Calculated properties

Q: What does r2SCAN with HSE06 band edges give for the point defect Nb_Sn in BiSnSbO6 [P-31c]?
A: The (0/+) defect level below the bottom of the conduction band is 0.88 eV.

Q: What does DD-RSH-CAM give for the point defect Cl_O in lithium niobite (LiNbO2) (remark: further charges may be stable)?
A: The (-/0) defect level below the bottom of the conduction band is 0.50 eV.

Q: What does r2SCAN with HSE06 band edges give for the point defect Ta_Lu in M'-LuTaO4 [P2/c]?
A: The (+/2+) defect level below the bottom of the conduction band is 1.63 eV.

Q: What does HSE06 give for Hf on Ca's site in Ca6HfO8 [Fm-3m]?
A: The (0/+) defect level below the bottom of the conduction band is 0.24 eV and the (-/0) defect level below the bottom of the conduction band is 0.13 eV.

Task: estimate the r2SCAN with HSE06 band edges result for Re on Mo's site in MgMoN2 [P63/mmc].
Answer: (0/+) defect level below the bottom of the conduction band 0.05 eV

Q: What does DD-RSH-CAM give for Si on B's site in dolomite-type BaTi(BO3)2 [R-3] (remark: further charges may be stable; The perfect crystal gains by a distortion that a defect or a carrier set off in another calculation, so it is probably unstable at 0 K, and these numbers are for the undistorted form)?
A: The (0/+) defect level below the bottom of the conduction band is 1.92 eV.

Q: What does HSE06 give for O vacancy in HfTiO4 [P2/c] (site 4g at 0.24 0.08 0.59) (remark: further charges may be stable)?
A: The (0/+) defect level below the bottom of the conduction band is 0.68 eV.

Q: What does r2SCAN with HSE06 band edges give for O vacancy in MgCd3O4 [P-43m] (remark: further charges may be stable)?
A: The (0/2+) defect level below the bottom of the conduction band is 0.46 eV.

Task: estimate the r2SCAN with HSE06 band edges result for the point defect Co_Sc in thortveitite (Sc2Si2O7) [C2/m].
Answer: (2-/-) defect level below the bottom of the conduction band 0.49 eV

Q: What does DD-RSH-CAM give for the point defect V_O in Ga4TiO8 [C2/m] (4i Wyckoff site with reduced coordinates (0.17, 0, 0.22)) (remark: further charges may be stable)?
A: The (+/2+) defect level below the bottom of the conduction band is 1.27 eV.

Q: What does r2SCAN with HSE06 band edges give for the point defect F_O in fergusonite LaNbO4 [C2/c] (Wyckoff site 8f, x = 0.15, y = 0.29, z = 0.66)?
A: The (0/+) defect level below the bottom of the conduction band is 0.99 eV and the (-/0) defect level below the bottom of the conduction band is 0.56 eV.

Task: estimate the r2SCAN+rVV10 with HSE06 band edges result for Tm on K's site in K3NbSe4 [Pnma] (site 8d at 0.06 0.55 0.29) (remark: further charges may be stable; 4f levels left out).
Answer: (0/+) defect level below the bottom of the conduction band 0.66 eV

Task: estimate the r2SCAN with HSE06 band edges result for the point defect Be_i in ordered BeTe0.5Se0.5 [I-42d].
Answer: (-/0) defect level below the bottom of the conduction band 0.18 eV

Task: estimate the DD-RSH-CAM result for the point defect Sb_Ga in ordered Ga0.25Al0.75Sb [P-43m] (remark: further charges may be stable).
Answer: (0/+) defect level below the bottom of the conduction band 0.37 eV

Q: What does HSE06 give for the point defect Ti_La in orthorhombic La2TiO5 (Wyckoff position 4c at (0.1, 0.25, 0.22))?
A: The (-/0) defect level below the bottom of the conduction band is 0.43 eV.

Task: estimate the DD-RSH-CAM result for O vacancy in rutile TiO2 [P42/mnm] (remark: further charges may be stable).
Answer: (+/2+) defect level below the bottom of the conduction band 0.66 eV

Q: What does HSE06 give for Ga on Zr's site next to Ti on Zr's site in monoclinic ZrO2 [P21/c] (remark: a level of Ga_Zr–Ti_Zr may be missing)?
A: The (3-/2-) defect level below the bottom of the conduction band is 0.09 eV.

Q: What does r2SCAN with HSE06 band edges give for the point defect Sn_i in Ruddlesden-Popper Ba2SnO4?
A: The (2-/-) defect level below the bottom of the conduction band is 0.39 eV.

Q: What does r2SCAN with HSE06 band edges give for F on O's site in Sn2O(CN2) [Pccn]?
A: The (-/+) defect level below the bottom of the conduction band is 0.18 eV.

Task: estimate the r2SCAN with HSE06 band edges result for the point defect Ba_K in KLi4NbO5 [P-1] (remark: further charges may be stable).
Answer: (0/+) defect level below the bottom of the conduction band 0.74 eV

Task: estimate the r2SCAN with HSE06 band edges result for the point defect W_Nb in Sc11Nb3O24 [P1] (1a site at (0.61, 0.08, 0.78)) (remark: further charges may be stable).
Answer: (0/+) defect level below the bottom of the conduction band 0.88 eV

Task: estimate the r2SCAN with HSE06 band edges result for Tm on Ag's site in beta-AgVO3 [Cm] (site 2a at 0.3 0 0.91) (remark: further charges may be stable; 4f levels left out).
Answer: (+/2+) defect level below the bottom of the conduction band 0.79 eV and (0/+) defect level below the bottom of the conduction band 0.64 eV

Q: What does DD-RSH-CAM give for the point defect V_O in AgGeSbO5 [C2/c] (Wyckoff 4e, x = 0, y = 0.08, z = 0.25)?
A: The (-/0) defect level below the bottom of the conduction band is 0.34 eV and the (2-/-) defect level below the bottom of the conduction band is 0.14 eV.

Q: What does r2SCAN with HSE06 band edges give for the point defect V_F in beta-BaZrF6 (16o site at (0.19, 0.13, 0.75))?
A: The (-/0) defect level below the bottom of the conduction band is 0.42 eV.

Task: estimate the r2SCAN with HSE06 band edges result for the point defect Nb_Zr in wurtsalt ZnZrN2 (remark: further charges may be stable).
Answer: (0/+) defect level below the bottom of the conduction band 0.82 eV and (-/0) defect level below the bottom of the conduction band 0.52 eV

Task: estimate the r2SCAN with HSE06 band edges result for the point defect Sn_Mg in MgSn2O3 [Pnma].
Answer: (2-/0) defect level below the bottom of the conduction band 0.01 eV

Task: estimate the HSE06 result for the point defect O_P in black P.
Answer: (-/0) defect level below the bottom of the conduction band 0.46 eV

Task: estimate the r2SCAN with HSE06 band edges result for the point defect Ta_Ti in BaTiO3 [Amm2] (remark: further charges may be stable; By its imaginary polar vibration the perfect crystal would distort at 0 K, and these numbers are for the undistorted form).
Answer: (0/+) defect level below the bottom of the conduction band 0.04 eV

Task: estimate the r2SCAN with HSE06 band edges result for the point defect Hf_Ba in Ba2HfTiO6 [P4mm] (remark: further charges may be stable).
Answer: (+/2+) defect level below the bottom of the conduction band 0.43 eV

Q: What does r2SCAN with HSE06 band edges give for the point defect Fe_Zn in ilmenite-type ZnTiO3 (remark: further charges may be stable)?
A: The (-/0) defect level below the bottom of the conduction band is 0.58 eV.

Q: What does r2SCAN with HSE06 band edges give for interstitial Pt in Mg2Pt3O8 [C2/m]?
A: The (-/0) defect level below the bottom of the conduction band is 1.06 eV.

Task: estimate the r2SCAN with HSE06 band edges result for the point defect Nb_Sr in Sr2NbN3 [C2/c] (Wyckoff site 8f, x = 0.23, y = 0.12, z = 0.42).
Answer: (-/0) defect level below the bottom of the conduction band 0.26 eV